| formula | functional | remark | thermochemical threshold energy at 0 K [eV] |
|---|---|---|---|
| gas-phase dissociative ionization e⁻ + SeMe(NHtBu) → Se(NHtBu) + CH3⁺ + 2 e⁻ | r2SCAN-D4//ωB97X-D3(BJ) | not checked against measurements | 12.19 |
| the gas-phase dissociative electron attachment e⁻ + Hf(OMe)4(OMe2) → Hf(OMe)3(OMe2) + OCH3⁻ | B2GP-PLYP-D3(BJ)//ωB97X-D3(BJ) | not checked against measurements | 3.72 |